First-principles data

r2SCAN+rVV10 predicts that Fm-3m LiF(100) on R-3m KYS2(10-14) has an interface separation energy of 0.442 J/m², a closest atomic contact across the interface of 2.40 Å and an interface dipole potential of -0.755 eV.
r2SCAN+rVV10 gives the hexagonal Zr(10-11)/tetragonal GeO<sub>2</sub>(110) interface, coincidence cell 3 (remark: this method failed a lab check: work of separation) an interface separation energy of 3.28 J/m².
r2SCAN+rVV10 gives I4/mmm Y2BiO2(001) on Fm-3m BaO(100) (remark: this method failed a lab check: work of separation) an interface separation energy of 1.30 J/m².
r2SCAN+rVV10 predicts that the tetragonal MnPd(110)/tetragonal Co<sub>2</sub>B(110) interface has an interface separation energy of 3.55 J/m², a closest atomic contact across the interface of 2.46 Å and a work function of MnPd minus that of Co<sub>2</sub>B of -0.632 eV.
r2SCAN+rVV10 gives CuPd(110) on N-ended MoN(11−20) a work of interfacial separation per unit area of 2.06 J/m², a work of adhesion (lesser of the work of separation and twice the metal surface energy) of 2.06 J/m², an equilibrium contact angle of 86.9 degrees and a vertical distance across the interface of 0.998 Å.
r2SCAN+rVV10 gives the orthorhombic PtSi(100)/cubic BaF<sub>2</sub>(110) interface (remark: this method failed a lab check: work of separation) an interface separation energy of 1.17 J/m².
r2SCAN+rVV10 predicts that the face-centered cubic Ag(111)/rhombohedral RbTmO<sub>2</sub>(0001) interface (remark: this method failed a lab check: work of separation) has an interface separation energy of 0.409 J/m².
r2SCAN+rVV10 gives the tetragonal BaMoO<sub>4</sub>(101)/orthorhombic MgSiN<sub>2</sub>(010) interface an interface separation energy of 0.833 J/m², a closest atomic contact across the interface of 1.78 Å and an interface dipole potential of -2.67 eV.
r2SCAN+rVV10 gives Cmcm Pd3S(110) on Fddd TiSi2(111) an interface separation energy of 3.36 J/m², a closest atomic contact across the interface of 2.29 Å and a work function of Pd<sub>3</sub>S minus that of TiSi<sub>2</sub> of 0.327 eV.
r2SCAN+rVV10 predicts that the CsCl-type NdCd(110)/α-W(110) interface has an interface separation energy of 3.04 J/m², a closest atomic contact across the interface of 2.83 Å and a work function of NdCd minus that of W of -1.46 eV.
r2SCAN+rVV10 gives P63/mcm Hf5Ge3(10-10) on P4/nmm SrTiN2(001) (remark: this method failed a lab check: work of separation) an interface separation energy of 2.04 J/m².
r2SCAN+rVV10 gives the cubic RhSi(100)/cubic LaNi<sub>2</sub>(100) interface an interface separation energy of 2.96 J/m², a closest atomic contact across the interface of 2.22 Å and a work function of RhSi minus that of LaNi<sub>2</sub> of 1.16 eV.
r2SCAN+rVV10 gives I4/mmm Sm2O2Te(101) on P63/mmc MoTe2(0001) an interface separation energy of 0.474 J/m², a closest atomic contact across the interface of 3.32 Å and an interface dipole potential of -1.03 eV.
r2SCAN+rVV10 predicts that the α-Al(100)/tetragonal ZnGeP<sub>2</sub>(110) interface, coincidence cell 2 (remark: this method failed a lab check: work of separation) has an interface separation energy of 1.23 J/m².
r2SCAN+rVV10 predicts that Im-3m Li(110) on P4/mmm FePd(101), fit 2 has an interface separation energy of 2.25 J/m², a closest atomic contact across the interface of 2.46 Å and a work function of Li minus that of FePd of -1.36 eV.
r2SCAN+rVV10 gives the orthorhombic RuAs<sub>2</sub>(001)/cubic Ge(110) interface, coincidence cell 3 an interface separation energy of 2.16 J/m², a closest atomic contact across the interface of 2.48 Å and an interface dipole potential of -0.0613 eV.
r2SCAN+rVV10 predicts that Pm-3m FeCo(110) on Fm-3m Cs2PtCl6(110) (remark: this method failed a lab check: work of separation) has an interface separation energy of 1.33 J/m².
r2SCAN+rVV10 gives the monoclinic Zn<sub>2</sub>V<sub>2</sub>O<sub>7</sub>(021)/cubic Si(110) interface an interface separation energy of 1.96 J/m², a closest atomic contact across the interface of 1.68 Å and an interface dipole potential of 0.797 eV.
r2SCAN+rVV10 gives P63/mmc MgMoN2(0001) on Pnma SrCaSi(100) an interface separation energy of 2.09 J/m², a closest atomic contact across the interface of 2.30 Å and an interface dipole potential of 1.24 eV.
r2SCAN+rVV10 predicts that the cubic LiCl(100)/cubic Si(100) interface, coincidence cell 2 has an interface separation energy of 0.300 J/m², a closest atomic contact across the interface of 2.23 Å and an interface dipole potential of -0.847 eV.
r2SCAN+rVV10 gives the body-centered tetragonal In(001)/hexagonal Pd<sub>2</sub>Ge(10-11) interface, coincidence cell 2 an interface separation energy of 2.23 J/m², a closest atomic contact across the interface of 2.69 Å and a work function of In minus that of Pd<sub>2</sub>Ge of -0.431 eV.
r2SCAN+rVV10 gives the hexagonal InN(11-20)/tetragonal AlGaAs<sub>2</sub>(100) [zincblende (110)] interface an interface separation energy of 1.57 J/m², a closest atomic contact across the interface of 1.85 Å and an interface dipole potential of -0.657 eV.
r2SCAN+rVV10 predicts that the α-Al(100)/hexagonal NbN(10-12) interface, coincidence cell 3 has an interface separation energy of 3.28 J/m², a closest atomic contact across the interface of 2.03 Å and a work function of Al minus that of NbN of 0.299 eV.
r2SCAN+rVV10 predicts that Im-3m Ta(110) on P-3m1 Zr5Te6(10-10) has an interface separation energy of 2.75 J/m², a closest atomic contact across the interface of 2.69 Å and a work function of Ta minus that of Zr<sub>5</sub>Te<sub>6</sub> of 0.769 eV.